First-principles data

Crystal, Symmetry, System, Functional, Calculated band gap [eV], experiment
wurtzite AlN, P63mc, +1.12% shear strain between [0001] and [11-20], B3LYP, 6.21, "unstrained AlN (hexagonal, P63mc): band gap 6.28 eV (0 K)"
L12 VIr3, -, "ε_[001] = -1.5%, uniaxial", HSE06 hybrid DFT, 0.00, -
B2NP, P-4m2, +3% biaxial strain in the (110) plane, RS-DDH, 1.66, -
Li2Be2PSb, #99, fixed Li2Be2PAs cell, HSEsol, 0.93, -
InGa4As5, I-4m2, -, GW (G0W0 from r²SCAN), 1.18, "Ga0.8In0.2As (alloy, F-43m): band gap 1.13 eV (film, 300 K, direct; epitaxial single crystal on (100) GaAs, n = 1e17-1e18 cm-3, electroreflectance)"
W2Mo2S7Se, #156, -0.75% (0001) biaxial strain, PBEsol+DMFT, 0.77, -
YSc2InN4, #99, "(001) in-plane biaxial strain of +2.25%, no out-of-plane cell relaxation", GW (G0W0 from r²SCAN), 1.46, -
CdBe4S2Se3, #44, -, AM05, 2.16, -
Rb5AgO2Te, #123, -, r²SCAN+D4, 1.56, -
LiAuAs2, #12, -, r²SCANh, 0.72, -
VRu, P4/mmm, -, HISS+SOC, 0.00, "VRu (CsCl type, Pm-3m): band gap 0 eV (a metal, no gap)"
Ti3Co2In3, #189, fixed Zr3Co2In3 cell, BLYP, 0.00, -